We ran r²SCAN+rVV10 on Li2BaSiSe4 [I-42m, #121] and found that its maximum phonon frequency is 446 1/cm, its zone-center wavenumber ν_LO of the highest longitudinal mode is 441 1/cm, its phonon band center is 193 1/cm, its Debye temperature θ_D from the average phonon frequency is 371 K, its largest phonon band gap is 69 1/cm and its ZPE is 35.9 meV per atom.
We ran DFT-r2SCAN on Zr5Ga3 [P63/mcm, #193] and found that its maximum phonon frequency is 244 1/cm, its phonon band center is 150 1/cm, its Debye temperature θ_D from the average phonon frequency is 288 K, its largest phonon band gap is 0 1/cm, its ZPE is 28.0 meV per atom and its constant-volume specific heat capacity at 298 K is 0.286 J/(g K).
We ran DFT-r2SCAN on CaMgSn [P4/nmm] (remark: may be too low, without LO-TO splitting) and found that its maximum phonon frequency is 268 1/cm.
We ran r²SCAN+U on BaFe2(PO4)2 [P1, #1] and found that its maximum phonon frequency is 1170 1/cm, its zone-center wavenumber ν_LO of the highest longitudinal mode is 1169 1/cm, its phonon band center is 441 1/cm, its Debye temperature θ_D from the average phonon frequency is 846 K, its largest phonon band gap is 303 1/cm and its ZPE is 82.0 meV per atom.
When LaZnPO [R-3m, #166] is calculated with DFT-r2SCAN, the maximum phonon frequency is 516 1/cm, the zone-center wavenumber ν_LO of the highest longitudinal mode is 516 1/cm, the phonon band center is 220 1/cm, the Debye temperature θ_D from the average phonon frequency is 422 K, the largest phonon band gap is 11 1/cm and the ZPE is 40.9 meV per atom.
We ran DFT-r2SCAN on Gd2HfO5 [C2/c, #15] and found that its maximum phonon frequency is 713 1/cm, its phonon band center is 305 1/cm, its Debye temperature θ_D from the average phonon frequency is 585 K, its largest phonon band gap is 11 1/cm, its ZPE is 56.7 meV per atom and its constant-volume specific heat capacity at 298 K is 0.282 J/(g K).
We ran DFT-r2SCAN on Sr2Cu2CoO2S2 [I4/mmm] and found that its maximum phonon frequency is 625 1/cm, its zone-center wavenumber ν_LO of the highest longitudinal mode is 584 1/cm, its phonon band center is 200 1/cm, its Debye temperature θ_D from the average phonon frequency is 384 K, its largest phonon band gap is 0 1/cm and its ZPE is 37.2 meV per atom.
When Cu3TaTe2Se2 [Cmm2, #35] is calculated with r²SCAN+rVV10, the maximum phonon frequency is 279 1/cm, the zone-center wavenumber ν_LO of the highest longitudinal mode is 279 1/cm, the phonon band center is 143 1/cm, the Debye temperature θ_D from the average phonon frequency is 275 K, the largest phonon band gap is 31 1/cm and the ZPE is 26.6 meV per atom.
We ran DFT-r2SCAN on Au3ScO6 [P-1] and found that its maximum phonon frequency is 748 1/cm, its zone-center wavenumber ν_LO of the highest longitudinal mode is 744 1/cm, its phonon band center is 357 1/cm, its Debye temperature θ_D from the average phonon frequency is 684 K, its largest phonon band gap is 148 1/cm and its ZPE is 66.3 meV per atom.
We ran r²SCAN+rVV10 on Pd3As2S8 [P-3m1, #164] and found that its maximum phonon frequency is 536 1/cm, its zone-center wavenumber ν_LO of the highest longitudinal mode is 536 1/cm, its phonon band center is 226 1/cm, its Debye temperature θ_D from the average phonon frequency is 433 K, its largest phonon band gap is 123 1/cm and its ZPE is 42.0 meV per atom.
We ran r²SCAN+rVV10 on CuTa2F12 [P-1, #2] and found that its maximum phonon frequency is 744 1/cm, its zone-center wavenumber ν_LO of the highest longitudinal mode is 743 1/cm, its phonon band center is 297 1/cm, its Debye temperature θ_D from the average phonon frequency is 569 K, its largest phonon band gap is 37 1/cm and its ZPE is 55.2 meV per atom.
We ran DFT-r2SCAN on Si(SeO3)2 [P21/c, #14] and found that its maximum phonon frequency is 892 1/cm, its phonon band center is 450 1/cm, its Debye temperature θ_D from the average phonon frequency is 862 K, its largest phonon band gap is 27 1/cm, its ZPE is 83.6 meV per atom and its constant-volume specific heat capacity at 298 K is 0.537 J/(g K).